At the r²SCAN+SOC level, ordered Mg0.5Cd0.5Se (space group P-4m2, tetragonal) shows an energy separation between the VBM and the split-off band of 0.36 eV, a valence-band spin splitting of 0.00 meV and a spin splitting of the conduction band of 0.00 meV.
According to r²SCAN+SOC, CuInI4 (space group I-4) has an energy separation between the VBM and the split-off band of 0.41 eV, a valence-band spin splitting of 0.00 meV, an α (VB spin splitting) of 0.11 eV Å, a spin splitting of the conduction band of 0.00 meV and a spin-splitting strength α in the conduction band of 0.18 eV Å.
At the r²SCAN+SOC level, NaCuIn2Se4 (space group I-4) shows an energy separation between the VBM and the split-off band of 0.12 eV, a valence-band spin splitting of 7 meV, an α (VB spin splitting) of 0.16 eV Å, a spin splitting of the conduction band of 0.00 meV and a spin-splitting strength α in the conduction band of 0.09 eV Å.
At the r²SCAN+SOC level, CuScSe2 (space group C2/m) shows an energy separation between the VBM and the split-off band of 0.26 eV, a valence-band spin splitting of 0.00 meV, an α (VB spin splitting) of 0.00 eV Å, a spin splitting of the conduction band of 0.00 meV and a spin-splitting strength α in the conduction band of 0.00 eV Å.
According to r²SCAN+SOC, the zinc selenide ZnSe (space group R3m, rhombohedral) has an energy separation between the VBM and the split-off band of 0.37 eV, a valence-band spin splitting of 0.00 meV and a spin splitting of the conduction band of 0.00 meV.
At the r²SCAN+SOC level, SrSiO3 (space group Pm-3m) shows an energy separation between the VBM and the split-off band of 0.019 eV, a valence-band spin splitting of 0.00 meV, an α (VB spin splitting) of 0.00 eV Å, a spin splitting of the conduction band of 0.00 meV and a spin-splitting strength α in the conduction band of 0.00 eV Å.
According to r²SCAN+SOC, NaLiCu2I4 (space group I-42m) has an energy separation between the VBM and the split-off band of 0.28 eV, a valence-band spin splitting of 0.00 meV, an α (VB spin splitting) of 0.13 eV Å and a spin splitting of the conduction band of 0.00 meV.
According to r²SCAN+SOC, the lithium scandium sulfide LiScS2 (space group R-3m, rhombohedral) has an energy separation between the VBM and the split-off band of 0.096 eV, a valence-band spin splitting of 0.00 meV, an α (VB spin splitting) of 0.00 eV Å, a spin splitting of the conduction band of 0.00 meV and a spin-splitting strength α in the conduction band of 0.00 eV Å.
At the r²SCAN+SOC level, the radium strontium oxide RaSrO2 (space group R-3m, rhombohedral) shows an energy separation between the VBM and the split-off band of 0.43 eV, a valence-band spin splitting of 0.00 meV, an α (VB spin splitting) of 0.00 eV Å, a spin splitting of the conduction band of 0.00 meV and a spin-splitting strength α in the conduction band of 0.00 eV Å.
At the r²SCAN+SOC level, KNa2SbSe4 (space group I-42m, tetragonal) shows an energy separation between the VBM and the split-off band of 0.21 eV, a valence-band spin splitting of 2 meV, an α (VB spin splitting) of 0.07 eV Å and a spin splitting of the conduction band of 0.00 meV.
At the r²SCAN+SOC level, Zn4TeSe2S (space group I-42m) shows an energy separation between the VBM and the split-off band of 0.44 eV, a valence-band spin splitting of 0.00 meV, an α (VB spin splitting) of 0.05 eV Å and a spin splitting of the conduction band of 0.00 meV.